First-principles data

thermal ALD of NiSi2 on Si-terminated NiSi2(111) from Ni(CH2CHCH2)2, then Si2Cl6, then H2 (doses: 10 Pa for 2 s then 100 Pa for 10 s then 100 Pa for 10 s, with 5 s purges) was studied in a mean-field microkinetic model on optB88-vdW//rev-vdW-DF2 (worse than guessing on published processes) (remark: this model missed its lab check; growth from the precursor alone may be false; the model has no sink for the precursor's carbon, so any that stays limits growth; saturation is unsure, as dense layers rebuild the surface; self-limited growth, off the film's composition; may be a numerical spike; growth that counts as self-limited may still rise with the dose), where its net Ni GPC at 300 °C equals 8.2 atoms/nm² and its net Si GPC at 300 °C equals 0.013 atoms/nm².
Within a mean-field microkinetic model on optB88-vdW//rev-vdW-DF2 (worse than guessing on published processes), thermal atomic layer deposition of NiSi on the Ni/Si-terminated NiSi(111) surface with sequential pulses of cyclopentadienylnickel nitrosyl and SiH3Cl (doses: 10 Pa for 2 s then 100 Pa for 10 s, with 5 s purges) (remark: this model missed its lab check; the model has no sink for the precursor's carbon, so any that stays limits growth; some by-products' volatility is assumed; saturation is unsure, as dense layers rebuild the surface; no growth of NiSi, with solid C favoured; that may be false, as this functional puts deposition too far uphill; not yet steady) is found to have a net Ni GPC at 300 °C of 0.00 atoms/nm² and a net Si GPC at 300 °C of 0.028 atoms/nm².